Simulation summary

the reaction Rh(MeCp)(chd)* → Rh(chd)* + (MeCp)* on Rh(211) precovered with 11.2 H per nm² (1.78 nm² cell, chd: 1,3-cyclohexadiene) was studied in harmonic transition-state theory on optB88-vdW//rev-vdW-DF2 (remark: the same calculation in rev-vdW-DF2 missed its lab check on clean surfaces' barriers; an adsorbate's ring lies on the surface, and has nearly left its metal; may be too fast, as any rise to the separated fragments isn't counted), where its 200 °C forward rate constant, log10(k/s⁻¹) equals 11.5, its 300 °C forward rate constant, log10(k/s⁻¹) equals 11.8 and its 400 °C forward rate constant, log10(k/s⁻¹) equals 12.0. the dissociation step *CC(O)O → *CO2 + *C on the (100) facet of Ir was studied in harmonic transition-state theory on RPBE//rev-vdW-DF2, where its 200 °C forward rate constant, log10(k/s⁻¹) equals 8.3, its 300 °C forward rate constant, log10(k/s⁻¹) equals 9.3, its 400 °C forward rate constant, log10(k/s⁻¹) equals 10.0 and its log₁₀(k_−1/s⁻¹), reverse step, per site with θ = 1 for each reacting adsorbate, T = 300 °C equals 8.2. the reaction MoCp2Cl2* → MoCpCl2* + (Cp)* on Mo(110) precovered with 11.4 H per nm² (1.75 nm² cell) was studied in harmonic transition-state theory on optB88-vdW//rev-vdW-DF2 (remark: the same calculation in rev-vdW-DF2 missed its lab check on clean surfaces' barriers; an adsorbed state may be short-lived; DFT didn't follow the whole path; may be too fast, as any rise to the separated fragments isn't counted), where its 200 °C forward rate constant, log10(k/s⁻¹) equals -1.3, its 300 °C forward rate constant, log10(k/s⁻¹) equals 1.1 and its 400 °C forward rate constant, log10(k/s⁻¹) equals 2.8.